Calculated properties

Task: estimate the PBEsol result for La$_4$In$_3$ (space group #148) (remark: without LO-TO splitting).
Answer: highest zone-center phonon frequency 135 cm⁻¹